Simulation summary

r2SCAN with spin-orbit coupling run on hexagonal HfMoNi6 (space group P-6m2) finished: r2SCAN mean spin splitting at EF = 21 meV
DFT-PBEsol run on rhombohedral LiCa2Pd3 (space group R-3m) finished: V/N = 18 Å³/atom
DFT (r2SCAN) run on monoclinic ZnGa2TiN4 (space group P2_1) finished: ε_elec from r2SCAN = 6.29
a calculation of effective masses (r2SCAN on HSE06+D3's structure, without spin-orbit coupling) run on beta-zirconium nitride chloride finished: minimum directional electron effective mass = 0.53 m_0, electron density-of-states effective mass = 2.95 m_0, energy separation to the next conduction band at the CBM = 1.16 eV, closest approach in energy of the next band to the lowest conduction band in the vicinity of the CBM = 1.12 eV, average effective mass of holes = 1.01 m_0, smallest principal effective mass of holes = 0.92 m_0
DFT (r2SCAN) run on tetragonal Hf2CuH3 (space group P4/nmm) finished: V/N = 10 Å³/atom
DFT (r2SCAN) run on TlCrSe2 (space group R3m) (remark: the magnetic order is undecided) finished: largest atomic magnetic moment = 2.98 Bohr magnetons, μ0M = 0.37 T, spin polarization ratio at the Fermi energy (absolute value) = 77 %, energy change from FM to the most stable non-FM ordering = 2 meV per magnetic atom
r2SCAN, for the best-conducting or the mean polarisation run on trigonal K6HCl3 (space group P3m1) finished: photon energy at which the imaginary part of the interband dielectric function reaches 1 (highest-conductivity polarization or polarization average) = 4.89 eV, Epl of the lowest plasmon mode (best-conducting or average polarization) = 1.79 eV
Boltzmann equation in PET-MAD, on a structure that the potential relaxed and DFT didn't run on orthorhombic CaAgSb (space group Pnma), temperature: 300 finished: ratio of coherences' conductivity κC to total lattice thermal conductivity at 300 K (Boltzmann equation, machine-learned force field) = 16 %, fraction of the scattering of heat-carrying phonons arising from four-phonon (4ph) processes at 300 K in a Boltzmann transport calculation with a machine learning interatomic potential (MLIP) = 15 %, MLIP-BTE mean free path Λ50 at 50% thermal conductivity accumulation at 300 K = 12.8 nm